The (100) face of BiPd3 in #51 (sites: 1) was studied in RPA, on RPBE's structures, where its adsorption energy of O in the RPA equals 1.57 eV, its adsorption energy of OH in the RPA equals 0.58 eV and its adsorption energy of O less that of OH in the RPA equals 0.99 eV.